Calculated properties

With DFT-r2SCAN, we obtain for La2InAl3 in Fmmm an intensity reflection coefficient at 450 nm of 49 %, an intensity reflection coefficient at 550 nm of 46 %, an intensity reflection coefficient at 633 nm of 47 % and an intensity reflection coefficient at 650 nm of 47 %.
Calculations on Y2Ni3GaGe4 in P-4m2 with DFT-r2SCAN yield an imaginary dielectric function ε2 (interband only) at 0.5 eV of 55, an imaginary dielectric function ε2 (interband only) at 0.75 eV of 26, an imaginary dielectric function ε2 (interband only) at 1 eV of 23, an imaginary dielectric function ε2 (interband only) at 1.25 eV of 17, an imaginary dielectric function ε2 (interband only) at 1.5 eV of 16 and an imaginary dielectric function ε2 (interband only) at 2 eV of 18.
Calculations on Cu2HgSiS4 in Pmn2_1 with DFT-HSE06 yield a calculated minimum vertical gap between the valence and conduction bands of 1.64 eV, a calculated band gap with SOC of 1.64 eV and a calculated direct band gap with SOC of 1.64 eV.
With DFT-r2SCAN, we obtain for Ta2O5 in Pbam an electron m* (∥ b) of 0.47 m_e, an electron effective mass along a of 0.63 m_e and a c-axis electron effective mass of 5.1 m_e.